Calculated properties

DFT (r2SCAN) run on MnNiP in Pnma finished: principal EFG component V_zz at the Mn site = 1.85 ×10²¹ V/m², manganese electric field gradient (EFG) asymmetry parameter = 0.71, Mn NQCC (absolute value) = 14.7 MHz, highest Mn NQR frequency = 4.09 MHz, principal EFG component V_zz at the Ni site = 1.77 ×10²¹ V/m², nickel electric field gradient (EFG) asymmetry parameter = 0.16
DFT (r2SCAN) run on C14 Laves phase ScRe2 finished: bare conduction-electron plasma energy E_p = 4.25 eV, unscreened plasma energy (minimum over polarisation directions) = 3.99 eV, lowest plasmon excitation energy = 17.61 eV, −ε′/ε″ (633 nm) = 0.11, fraction of incident sunlight absorbed by an opaque specimen = 37 %, T_lum (film thickness 10 nm) = 16 %
DFT (r2SCAN) run on CaBiGaB2O7 in Cmm2 finished: electron band mass = 0.96 m_0
DFT (r2SCAN) run on Sc2ZrGa4 in Immm finished: per-atom electron population of the occupied Ga(4p) states = 2.5, occupied Ga 4p band centre relative to E_F = -2.85 eV
DFT (r2SCAN) run on Sc4Ni5Al in P4/mmm finished: interband imaginary permittivity ε″ at 3 eV = 12, interband imaginary permittivity ε″ at 5 eV = 10
DFT (r2SCAN) run on Ti4GaC3 in P63/mmc finished: average Bader volume of Ti = 8.7 Å3, average Bader volume of Ga = 22.1 Å3, average Bader volume of C = 12.8 Å3
DFT (r2SCAN) run on NbPdCu in P-6m2 finished: average Bader volume of Nb = 14.0 Å3, average Bader volume of Pd = 17.0 Å3, average Bader volume of Cu = 13.0 Å3
r2SCAN+rVV10 run on Cs2ReBr2Cl4 in I4/mmm finished: electron band mass = 5.40 m_0
DFT (r2SCAN) run on ScZrS3 in P-6c2 finished: interband imaginary permittivity ε″ at 0.5 eV = 2.7, interband imaginary permittivity ε″ at 0.75 eV = 2.2, interband imaginary permittivity ε″ at 1 eV = 3.3, interband imaginary permittivity ε″ at 1.25 eV = 3.2, interband imaginary permittivity ε″ at 1.5 eV = 3.3, interband imaginary permittivity ε″ at 2 eV = 2.5
DFT (r2SCAN) run on Tb5Ge3B in P63/mcm finished: plasma energy ħω_p = 2.21 eV, Fermi velocity v_F (rms) = 2.42 ×10⁵ m/s, bulk resistivity × electron mean free path = 26.3 ×10⁻¹⁶ Ω m², smallest intraband plasma frequency = 1.60 eV, largest principal value of ω_p = 3.09 eV, product of bulk resistivity and mean free path (ρ_0λ) along the optimal axis = 13.7 ×10⁻¹⁶ Ω m²
DFT (r2SCAN) run on ytterbium nickel borocarbide in I4/mmm finished: incompressibility = 185 GPa
DFT (r2SCAN) run on Sr2PdTiO6 in I4/m finished: m* of holes parallel to the (001) plane = 3.7 m_0, hole eff. mass (c direction) = 1.8 m_0
DFT (r2SCAN) run on SrMg2Zn2Sn2 in R-3m finished: resistivity–mean free path product along the worst axis = 51.1 ×10⁻¹⁶ Ω m²
r2SCAN+rVV10 run on C12H14Br2CdN2 in P21/c finished: hole effective mass along [100] = 0.44 m_0
DFT (r2SCAN) run on FeCoPt2 in P4/mmm (remark: metallic, and in good metals electrons carry most of the heat) finished: B/G = 2.32, compressional wave velocity = 4.78 km s⁻¹, transverse acoustic velocity = 2.50 km s⁻¹, mean sound velocity v_m = 2.79 km s⁻¹, Debye temperature θ_D = 348 K, minimum lattice contribution to the thermal conductivity = 0.95 W/m-K
DFT (r2SCAN) run on Ta5In in Cmmm finished: V/N = 18.5 Å³ per atom
r2SCAN+rVV10 run on CsPaAs2 in R-3m finished: formation energy per atom = -0.99 eV/atom
hybrid DFT (HSE06) run on Gd2NiO4 in I4/mmm finished: computed direct band gap = 3.48 eV
hybrid DFT (HSE06) run on CaCuScTe2S in Cmcm finished: computed direct band gap = 1.39 eV, computed band gap with SOC = 0.80 eV, computed direct gap E_g,dir with spin-orbit coupling included = 1.22 eV
DFT (r2SCAN) run on Ag5Zn6Al in C2/m finished: interband imaginary permittivity ε″ at 3 eV = 8.8, interband imaginary permittivity ε″ at 5 eV = 3.0
DFT (r2SCAN) run on Cu2AgZn2 in P4/mbm finished: CIELAB lightness = 85, colour parameter a* = 5, colour coordinate b* = 5, colour coordinate C* (CIELAB) = 7
r2SCAN+rVV10 run on Sr2ZnO2IBr in I4mm finished: energy separation between the two highest valence bands = 1.44 eV
r2SCAN+U+rVV10 run on NaPbVCl6 in P312 finished: formation energy per atom = -1.55 eV/atom
r2SCAN+U run on KVO(PO4) in Pna21 finished: net spin moment = 0.12 μB per atom